Crystal  Symmetry  System  Theory  Result
BiAl(BO3)2  #5  temperature: 300 K  DFT (r2SCAN)  frequency below which heat is carried in 100 nm grains (90%) 293 cm-1
quadruple perovskite CaCu3Mn4O12  -  temperature: 600 K  r²SCAN+U  frequency below which heat is carried in 100 nm grains (50%) 111 cm-1; frequency below which heat is carried in 100 nm grains (90%) 303 cm-1
CdZr4(PO4)6  R-3  at 300 K  DFT (r2SCAN)  frequency below which heat is carried in 100 nm grains (50%) 80 cm-1
Ca3Sc2Si3O12 garnet  -  temperature: 300 K  DFT (r2SCAN)  frequency below which heat is carried in 100 nm grains (50%) 100 cm-1; frequency below which heat is carried in 100 nm grains (90%) 273 cm-1
VSbO5  #15  temperature: 300 K  DFT (r2SCAN)  frequency below which heat is carried in 100 nm grains (50%) 84 cm-1; frequency below which heat is carried in 100 nm grains (90%) 263 cm-1
Ba(SCN)Cl  P21/m  at 300 K  DFT (r2SCAN)  frequency below which heat is carried in 100 nm grains (90%) 118 cm-1
K2Al2Sb2O7  P-3m1  at 300 K  DFT (r2SCAN)  frequency below which heat is carried in 100 nm grains (90%) 245 cm-1
NbO(PO4)  #33  temperature: 300 K  DFT (r2SCAN)  frequency below which heat is carried in 100 nm grains (50%) 164 cm-1
NaBaP3O9  #19  temperature: 600 K  DFT (r2SCAN)  frequency below which heat is carried in 100 nm grains (90%) 956 cm-1
MgFeP4O12  C2/c  at 600 K  r²SCAN+U  frequency below which heat is carried in 100 nm grains (50%) 72 cm-1
CaCrSi4O10  #130  temperature: 300 K  r²SCAN+U  frequency below which heat is carried in 100 nm grains (90%) 409 cm-1
defect wurtzite C2HN3  -  temperature: 600 K  DFT (r2SCAN)  frequency below which heat is carried in 100 nm grains (90%) 684 cm-1